DFT results

When orthorhombic Cs2SnBrCl3I2 (Fmm2) (biaxially strained by +3% in the (100) plane, cell otherwise fixed) is calculated with r²SCAN, the average high-frequency dielectric constant is 3.071 and the direction-averaged n(0) is 1.752.